formation of 2 N* from N2* on the Si-terminated (112) facet of tetragonal MoSi2 initially covered by 9.7 N adatoms per nm², periodic surface cell of 1.24 square nanometres by harmonic transition-state theory on optB88-vdW//rev-vdW-DF2 (remark: the same calculation in rev-vdW-DF2 missed its lab check on clean surfaces' barriers; the surface itself rearranges; the layer rearranges into a lower form than its reference; the layer has a lower arrangement that the search missed; may include a further rebuilding of the surface) => log10 of the site-normalized backward rate constant in s⁻¹ at unit coverages, 300 °C -2.6
Zn(C2H5)Cl* → Zn(C2H5)* + Cl* on Ru(0001) by harmonic transition-state theory on RPBE//rev-vdW-DF2 (remark: no saddle, as the path falls straight to the products; a reactant or product has no intact minimum) => log10 of the site-normalized backward rate constant in s⁻¹ at unit coverages, 300 °C 4.1
Mo(NH2)(HI)I* dissociation to Mo(NH2)I* + HI* on β-Mo2N(001) (Mo/N termination) by harmonic transition-state theory on RPBE//rev-vdW-DF2 (remark: the program warned about an electronic state) => log10 of the site-normalized backward rate constant in s⁻¹ at unit coverages, 300 °C 9.5
the reaction Al(CH3)Br* → AlBr* + CH3* on Mo(110) by harmonic transition-state theory on RPBE//rev-vdW-DF2 (remark: the barrier may be far too high, as the path may not begin at the reactant's lowest pose; no saddle, as the path falls straight to the products) => log10 of the site-normalized backward rate constant in s⁻¹ at unit coverages, 300 °C 6.6